First-principles data

Task: estimate the HSE result for neutral Co_Si in scandium cobalt silicide (Sc2CoSi2) in P4/mbm (30-atom cell, from the pure elements) (remark: doubtful: it includes the strain energy of another functional's geometry).
Answer: E_f -0.45 eV

Task: estimate the HSE result for neutral V_Ca (14-fold site) in Ca5P3H in P6_3/mcm (36-atom cell, from the pure elements) (remark: doubtful: it includes the strain energy of another functional's geometry).
Answer: E_f 3.83 eV